First-principles data

Compound & Symmetry & System & Functional & Remark & Result \\
\hline
Ti2GeN & R-3m & - & PBEsol & - & volume 12.7 Å³ per atom \\
Sr3Zn6Sn3PbGe2 & Fmm2 & - & PET-OMat-S (machine-learned potential) & - & volume 24.5 Å³ per atom \\
vanadium dioxide (VO2) & Fm-3m & - & LDA+U & - & net moment 0.34 μB per atom \\
GaSb3S3Te3 & Pm & uniaxial strain ∥ [010]: -1.5% & r2SCAN+rVV10 & doubtful & extinction coefficient at 589 nm 2.910 \\
Na2SiSe3 & Cmc21 & +0.5% biaxial strain in the (001) plane & r2SCAN & - & calculated smallest direct gap 2.866 eV \\
NpPd3 & Pm-3m & - & HSE06 & - & net moment 0.00 μB per atom \\
TaNbI6Br2 & C2 & uniaxial strain ∥ [010]: +1.5% & PET-OMAD-S+D3(BJ) (machine-learned potential) & - & energy relative to the unstrained cell 1.428 meV/atom; uniaxial stress, positive in tension 0.999 GPa \\
LiGaSnSe4 & I-4 & - & r2SCAN & - & energy of formation -0.78 eV per atom \\
TiRh2Al & Fm-3m & keeping the TiCo2Al lattice & TM & - & density of states within about 0.2 eV of the Fermi level 0.675 states/eV per atom; mean Fermi velocity 3.170 10⁵ m/s \\
lead telluride (PbTe) & P63/mmc & - & TASK & - & median energy of the optical transitions 3.370 eV \\
La2YIn3S6 & C2/m & (010) in-plane biaxial strain of +1.5% & PBEsol & - & hole mass (harmonic mean over directions) 0.337 m_e; energy relative to the unstrained cell 3.012 meV/atom; mean in-plane stress, positive in tension 1.245 GPa \\
MgHgSn2P4 & I-4 & - & PET-OMAD-S (machine-learned potential) & - & volume 24.8 Å³ per atom \\
WHfS4 & Cmm2 & - & rev-vdW-DF2 & - & energy of formation -1.13 eV per atom \\
Al2GeS & I-42d & - & B1WC & - & calculated smallest direct gap 2.249 eV; median energy of the optical transitions 4.752 eV \\
C3H6N10Te3 & P1 & pressure: 2 GPa & LDA & - & density of states within about 0.4 eV of the Fermi level 0.142 states/eV per atom \\
BeMg3TeS3 & Amm2 & - & HSE06 & - & density 2.799 g/cm³; mean distance to the nearest neighbour 2.321 Å; lattice constant a 4.017 Å; lattice constant b 7.942 Å; lattice constant c 11.37 Å; mean distance from the Mg site to its 4 nearest neighbours 2.505 Å \\